Calculated properties

Crystal, Space group, Case, Theory, Remark, Result
Rh(acac)3/Al(CH3)3/H2 thermal ALD process for RhAl on Al/Rh-terminated RhAl(110), -, "doses: 10 Pa for 2 s then 100 Pa for 10 s then 100 Pa for 10 s, with 5 s purges, acac: acetylacetonate", a mean-field microkinetic model on optB88-vdW//rev-vdW-DF2 (worse than guessing on published processes), "this model missed its lab check; the model has no sink for the precursor's carbon, so any that stays limits growth; the cycles deposit an excess of the co-reactant's metal, with solid Al2O3 favoured", net number of Al atoms deposited per unit area per cycle at 400 °C 9.1 atoms/nm²; net number of Rh atoms deposited per unit area per cycle at 400 °C 0.097 atoms/nm²
reconstructed NH2- and NH-terminated amorphous Si3N4 surface with 6.9 HF/nm² added, -, "recoil ejection of SiF2 from the surface, single-trajectory MD, 14.59 eV recoil of the whole SiF2 group along the outward surface normal, 2 Si-N bonds to the surface, Si 3.41 Å below the highest atom, 1.16 nm² cell, 0 K, departing fragment including ligands taken along by the kicked atoms and excluding any that broke off", r2SCAN molecular dynamics, a learned potential made the glass, "kinetic energy of the leaving fragment in the normal direction, t = 158.86 fs 0.52 eV; kinetic energy of the leaving fragment in the normal direction, t = 209.94 fs 0.26 eV"
amorphous SiO2 surface model (OH coverage = 4.1 nm⁻²), -, "band of the Hf-N stretch of N bonded to two C and Hf (mixed with the N-C stretch of CH3 bonded to N; the lower in wavenumber of 2 such; one mode per cell) at the reacting site before the step O-H* + (O)2Hf(NEtMe)2* → (O)3Hf(NEtMe)* + HNEtMe (earlier: Hf(NEtMe)4 binds at O-H and loses NEtMe as HNEtMe, then the grafted group loses NEtMe as HNEtMe to another O-H), lateral cell size 1.5 nm²", DFT (PBEsol), "such values missed their lab check in r2SCAN+rVV10; one small patch, and a learned potential made the glass", vibrational frequency in the harmonic approximation 528 cm-1
free-standing (010) slab of polar orthorhombic (Pca21) ZrO2 with 6 cation layers, -, "polarization along c, NH3 adsorbed on both sides, 2 per side per 27 Å² surface cell", LDA on r2SCAN+rVV10 geometries, not checked against measurements; the bare film is only metastable, binding energy per adsorbed NH3 relative to the pristine film (negative for favorable binding) -1.592 eV
the reaction Hf(cyclo[CCHCHCHCH])(N(CH3)2)3* → Hf(N(CH3)2)3* + cyclo[CCHCHCHCH]* on Hf/N-terminated HfN(100), -, -, rev-vdW-DF2, "this method missed its lab check; an adsorbate's ring lies on the surface, and has nearly left its metal; no saddle was found on the path; the top lies below the separated reactants or products", E_max(proposed path) − E(adsorbed reactant) 0.67 eV
"amorphous multicomponent oxide with In, Ga and Zn cations in a mole ratio of 2:1:2", -, "Zn atom (bonded to 5 O; 3.01 Å from the defect) at an O vacancy with one H 2.9 Å away (charge -1; as H on metal; the missing O was bonded to 2 Ga and 1 Zn; the metals nearest to the vacant site are In at 2.1 Å, In at 2.1 Å, Zn at 2.2 Å, Zn at 3.3 Å and Ga at 3.4 Å)", LAK on r2SCAN geometries, "such values missed their lab check; a learned potential made the glass; it may ionize in a larger cell; metals trap two of the electrons, and in HSE06 such forms are almost never as stable as charge +1; includes a lasting rearrangement of the glass", ⁶⁷Zn quadrupolar coupling constant C_Q -25.1 MHz
five-coordinate site of α-AlF3(01-12), -, "reaction Al(OH)* + F* + H2O(g) → Al(OH)2* + HF(g) at a top Al atom (originally bonded to 5 F), lateral cell area of 1.92 nm²", ωB97M-V//r2SCAN+rVV10, not checked against measurements, energy change on ligand uptake 0.19 eV
gas-phase reaction Cr(CO)5(CNMe) → Cr(CO)5 + CNMe, -, CNMe: methyl isocyanide, a collision-limit estimate on CCSD(T)//PBE0-D3(BJ), not checked against measurements; the program warned about an electronic state, "upper-bound log10 k(p→∞) at 200 °C, with k in s⁻¹ -3.8; upper-bound log10 k(p→∞) at 300 °C, with k in s⁻¹ 0.0; upper-bound log10 k(p→∞) at 400 °C, with k in s⁻¹ 2.7"
CdTe, F-43m, "in shear on (001) along [100], other stresses relaxed", DFT (PBEsol), the same calculation in r2SCAN missed its lab check, ideal shear strength τ_max (first peak of true stress vs. strain) 4.82 GPa
"Si(100)-(2×1), with one H on each dimer atom", -, "etch step (*Si)2(*SiH)Si• + CH2F2(g) → (*Si)2(*SiH)SiF + CH2F(g) (the dangling bond taking F from CH2F2), 1.18 nm² cell", HSE06-D3(BJ)//r2SCAN+rVV10 with a ωB97M-V cluster correction, not checked against measurements, adsorption energy ΔE_ads of the unreacted species (more negative = more strongly bound) -0.18 eV; reaction energy from separated reactants to separated products -0.62 eV; E(adsorbed products) − E(separated reactants) -0.81 eV; E_des of the gaseous product 0.20 eV
bare (110)-oriented Mo, -, "loss peak (mostly the umbrella of CH3 bonded to Mo and Si) in the infrared difference spectrum (after less before, reacting groups only, field normal to the surface, 20 cm-1 line width) of the step F* + SiMe3* → SiMe3F (earlier: SiMe3F dissociates at its bond to F), lateral cell size 1.1 nm²", r2SCAN+rVV10, not checked against measurements; the product may have lower forms, "magnitude of the negative IR difference peak per cell, as the intensity of one line of equal height 2.4 km/mol"
am-InGaZnO4 with a surface OH concentration of 6.9 per nm², -, "surface O atom (bonded to Ga, and to Ti of the adsorbate; 0.3 Å below the adsorbate-free surface's top heavy atom; one of 2 alike) beside the adsorbed product of the step O-H* + O-Ti(OiPr)3* → (O)2Ti(OiPr)2* + iPrOH (earlier: Ti(OiPr)4 binds at O-H and loses OiPr as iPrOH), adsorption density 0.86 nm⁻²", r2SCAN on r2SCAN+rVV10 geometries, "one small patch, and a learned potential made the glass; the surface is metastable, as it has a lower form; the product may have lower forms", Bader effective charge of oxygen in the ground state -1.19 e; atoms-in-molecules (AIM) charge on O with the core vacancy present and its charge counted -0.72 e
amorphous In-Zn-O with In:Zn = 1:2, -, "Zn atom (bonded to 4 O; 3.45 Å from the defect) at an O vacancy with one H 2.9 Å away (charge -1; as H on metal; the missing O was bonded to 1 In and 3 Zn; the metals nearest to the vacant site are Zn at 1.5 Å, Zn at 1.6 Å, Zn at 1.9 Å, In at 2.7 Å and In at 2.9 Å)", LAK on r2SCAN geometries, "such values missed their lab check; a learned potential made the glass; metals trap two of the electrons, and in HSE06 such forms are almost never as stable as charge +1", ⁶⁷Zn quadrupolar coupling constant C_Q -11.2 MHz
HfO2, Pca21, "Mg on Hf's site next to Si on Hf's site, charge -2, C1 symmetry", PBEsol at r2SCAN's lattice, the structure may be metastable in r2SCAN, average distance between the defect Si atom and 2 neighboring O atoms 1.696 Å
CdSe (cadmium selenide), P63mc, "Te substituting for Se at the I2 intrinsic stacking fault on (0001), q = 0, with respect to the same defect in the bulk", r2SCAN (VASP), not checked against measurements, "site energy at 0.4 Å from the fault center toward the anion face (cubic stacking) -0.009 eV; E_seg (cubic stacking, 3.1 Å from the fault midplane toward the cation face) -0.006 eV; relative defect energy ΔE at a hexagonal (h) site 4.0 Å from the fault mid-plane towards the anion-polar face -0.002 eV; relative defect energy ΔE at a hexagonal (h) site 11.1 Å from the fault mid-plane towards the anion-polar face 0.000 eV"
α-Al2O3(0001) hydroxylated to 15.3 bridging OH/nm², -, "reaction O-H* + O-Ta(NtBu)(NEt2)2* → (O)2Ta(NtBu)(NEt2)* + HNEt2 (later ligand exchange; following O-H* + Ta(NtBu)(NEt2)3 → O-Ta(NtBu)(NEt2)2* + HNEt2; the grafted Ta is bonded to one O and two OH of the surface), periodic cell with a 1.37 nm² cross section", rev-vdW-DF2//r2SCAN+rVV10, r2SCAN+rVV10 missed its lab check on barriers, E_a from the initial state of the path 0.07 eV; ΔE‡_rev (adsorbed products → TS) 0.03 eV
NbAl3, I4/mmm, "Sc migration by the vacancy mechanism, on Al's site, paired with a vacancy of Al", RPBE on r2SCAN geometries, not checked against measurements; activation energies built on it missed their lab check, "activation energy for migration within the (001) plane 1.15 eV; upper bound on the migration barrier for three-dimensional diffusion 1.60 eV; highest transition-state energy among the impurity hops, referenced to the ground-state impurity–vacancy complex 0.28 eV"
amorphous In-Ga-Zn oxide (In:Ga:Zn = 2:1:3), -, "Ga atom (bonded to 4 O; 3.95 Å from the defect) at an O vacancy (charge 0; the missing O was bonded to 1 In and 3 Zn; nearest metals In at 1.4 Å, Zn at 1.9 Å, Zn at 2.0 Å, Zn at 2.2 Å and Zn at 3.2 Å)", LAK on r2SCAN geometries, such values missed their lab check; a learned potential made the glass, ⁷¹Ga quadrupolar coupling constant C_Q 13.2 MHz
C, Fd-3m, "Be on C's site, charge 0, spin 1, about Cs symmetry, nucleus: C with 4 C at 1.53 to 1.55 Å, 2.41 Å from the atom with the most spin, mean of 6 alike", PBEsol on HSE06 geometries, -, carbon-13 contact hyperfine coupling 7.04 MHz; axial component b of the carbon-13 hyperfine tensor (A∥ = a + 2b) 2.37 MHz; spin-up minus spin-down electron count in the atom's Voronoi cell 0.034 electrons
ScI3 adsorbed on Al/Sc-terminated Al3Sc(111) precovered with 3.4 CH3CH(CH2)CH3 per nm², -, 1.16 nm² cell, rev-vdW-DF2, "the layer rearranges into a higher form than its reference, and a lower one may exist", Bader charge on the adsorbate (net) -0.24 e; adsorption-induced work function shift Δφ 0.77 eV; largest harmonic frequency of the adsorbed species 274 cm-1
4H-silicon carbide, P63mc, "complex formed by substitutional chlorine on the carbon site and substitutional vanadium on the silicon site, 4H polytype, charge +1, spin 3/2, on the quasi-cubic site of C and the quasi-cubic site of Si, about Cs symmetry, nucleus: Si with 4 C at 1.85 to 1.93 Å, 2.7 Å from the atom with the most spin, mean of 2 alike", r2SCAN on HSE06 geometries, -, spin-up minus spin-down electron count in the atom's Voronoi cell 0.019 electrons
AlAs (aluminum arsenide), F-43m, "primary knock-on aluminum atom, primary knock-on atom with 4 bonds to As, given 22.6 eV of kinetic energy along [-1 -0.72 0.65], 11° from head-on with a bonded neighbor, aimed 0.5 Å wide of the As atom 2.4 Å ahead, one 144-atom simulation at 0 K", r2SCAN molecular dynamics, -, distance between the recoiling atom and its original site 3.56 fs into the recoil 0.45 Å; distance between the recoiling atom and its original site 5.43 fs into the recoil 0.67 Å; distance between the recoiling atom and its original site 7.48 fs into the recoil 0.89 Å; distance between the recoiling atom and its original site 11.64 fs into the recoil 1.15 Å; distance between the recoiling atom and its original site 17 fs into the recoil 1.13 Å; distance between the recoiling atom and its original site 25.15 fs into the recoil 1.09 Å
h-boron nitride, P63/mmc, "complex formed by substitutional carbon on the nitrogen site and substitutional carbon on the nitrogen site, experimental lattice parameters, charge state -1, S = 1/2, approximately C_2v symmetry", PBEsol on HSE06 geometries, -, total spin population on the B atoms 0.23 electrons; total spin population on the C atoms 0.57 electrons; total spin population on the N atoms 0.20 electrons
Bi3SbTe6, R-3m, "Sn on Te's site, an ordered alloy, on the 6c site with 3 Bi neighbours at a mean 3.07 Å", r2SCAN+rVV10 with HSE06 band edges, "spin-orbit coupling matters here, and is left out; this method missed its lab check", transition level (0/2-) above E_v 0.26 eV; transition level (0/2-) below E_c 0.44 eV